Within HSE06 on r2SCAN+rVV10 geometries, perovskite SrHfO3 with 6 Hf replaced by Sn in a supercell of 8 formula units (one quasi-random structure, cell and atomic positions fully optimized) (remark: not checked against measurements) is found to have a total energy relative to the perovskite end members (0.25 SrHfO3 + 0.75 SrSnO3) of -22.7 meV per formula unit.